Simulation summary

Ag2BaSe2 (P-3m1, trigonal)
functional: PBE
calculated bandgap energy: 0.60 eV

zirconyl fluoride (P4/mmm, tetragonal)
functional: HSE06
calculated bandgap energy: 4.97 eV

Bi2Sc2Hf3S12 (P1, triclinic)
functional: HSE06
calculated bandgap energy: 2.04 eV

CaZn2Al2 (I4/mmm, tetragonal)
functional: r2SCAN
calculated bandgap energy: 0.00 eV

KSbO2 (C2/c, monoclinic)
functional: HSE06
calculated bandgap energy: 3.04 eV

NaAlTe2 (I4/mcm, tetragonal)
functional: HSEsol
calculated bandgap energy: 2.01 eV

BaY2Se4 (P2/m, monoclinic)
functional: HSEsol
calculated bandgap energy: 1.86 eV

yttrium oxychloride (R-3m, rhombohedral)
functional: HSE06+D3
calculated bandgap energy: 5.78 eV

Rb2CuGaBr6 (Fm-3m)
functional: HSEsol
calculated bandgap energy: 0.31 eV

CaMgCu2As2 (P4/nmm)
functional: HSE06
calculated bandgap energy: 0.40 eV

Sr(OH)F·2H2O (Pmc21, orthorhombic)
functional: r2SCAN+rVV10
calculated bandgap energy: 5.34 eV

CsBaCl3 (I4/mcm)
functional: r2SCAN0
calculated bandgap energy: 7.30 eV

Li2Be2O3 (Pnnm, orthorhombic)
functional: HSE06
calculated bandgap energy: 7.82 eV

AgSiAsTe (I212121, orthorhombic)
functional: HSE06
calculated bandgap energy: 1.17 eV

Au3RhCl6 (C2/m, monoclinic)
functional: HSE06
calculated bandgap energy: 2.40 eV

SrCu2 (I41/amd, tetragonal)
functional: r2SCAN
calculated bandgap energy: 0.00 eV

RbTl4Br5 (P4/mmm, tetragonal)
functional: HSE06
calculated bandgap energy: 2.68 eV

Ag3P11 (Cm, monoclinic)
functional: PBE
calculated bandgap energy: 0.80 eV

Al3VO6 (Pc, monoclinic)
functional: PBE
calculated bandgap energy: 0.00 eV

RbReF5 (P4/mmm, tetragonal)
functional: r2SCAN+rVV10
calculated bandgap energy: 2.09 eV

LiSrAs (P-62m, hexagonal)
functional: an optimally tuned hybrid with spin-orbit coupling
calculated bandgap energy: 2.19 eV

Cs2KYBr6 (Fm-3m, cubic)
functional: HSE06
calculated bandgap energy: 5.59 eV

MgPtBr6 (Pnn2)
functional: r2SCAN+rVV10
calculated bandgap energy: 1.72 eV

KSr3GeCl3 (I4mm, tetragonal)
functional: HSEsol
calculated bandgap energy: 0.82 eV